- K$_3$TeO$_4$Cl (space group P$\bar{4}$3m, no. 215): GGA-PBEsol theoretical smallest direct gap 3.234 eV
- Ir2CuZn5 (space group I4/mmm): r2SCAN+rVV10 atomic volume 13.1 Å^3/atom
- ZrHf$_3$N (space group Pm$\bar{3}$m, no. 221): r²SCAN E$_f$ -0.77 eV atom⁻¹
- MgZn3S2Se2 (space group R3m): WC atomic volume 22.2 Å^3/atom
- PtLi$_2$H$_6$ (space group Fm$\bar{3}$m, no. 225), (001) biaxial strain, ε = +1.2%: optB88-vdW atomic volume 8.5 Å^3/atom
- CaSn2Pb2S5 (space group Imm2): GGA-PBEsol (remark: doubtful: the gap is so narrow that the bands may be inverted) average electron effective mass 0.20 mₑ
- Pt2Cu5Ni (space group I4/mmm), -2% biaxial strain in the (100) plane: EAM (force field) ΔE vs. the undeformed cell 8.800 meV per atom, average in-plane normal stress (+ tensile, − compressive) -6.166 GPa
- BeS (space group P$\bar{3}$m1, no. 164), (0001) biaxial strain, ε = -1%: r2SCAN+D3(BJ) ΔE vs. the undeformed cell 2.219 meV per atom, average in-plane normal stress (+ tensile, − compressive) -2.326 GPa
- Rb$_2$PoI$_6$ (space group I4/m, no. 87): r²SCAN atomic volume 46.1 Å^3/atom
- Pd$_2$Mo (space group R$\bar{3}$m, no. 166): LDA electronic density of states near the Fermi level (within about 0.2 eV) 1.080 states/eV per atom, Fermi-surface average of v$_F$ 4.132 10⁵ m/s
- IrTa$_2$ (space group I4/mmm, no. 139), lattice parameters set to Zr$_2$Ir values: PET-MAD-S 1.6 (machine-learned potential) lowest q = 0 optical phonon frequency ν$_{opt}$ (minus sign if imaginary) 14.15 cm^-1
- AgAu (space group C2/m, no. 12): HSE electronic density of states near the Fermi level (within about 0.4 eV) 0.224 states/eV per atom
- Al$_5$SbAs$_4$ (space group Immm, no. 71): SevenNet-0 (machine-learned potential) (remark: without LO-TO splitting) top zone-centre optical mode 268 cm^-1
- Ag$_2$La$_2$O$_5$ (space group C2/m, no. 12): SevenNet-l3i5 (machine-learned potential) E$_f$ -1.93 eV atom⁻¹
- Ru$_2$HfB$_2$ (space group I4/mmm, no. 139), P = 12 GPa: PBEsol+DMFT largest persistent d-electron local moment in the paramagnet 0.089 μ_B, max. instantaneous d moment 1.512 μ_B, quasiparticle mass enhancement 1.103
- ScLa$_2$Si$_2$ (space group Immm, no. 71): GGA-PBEsol atomic volume 24.6 Å^3/atom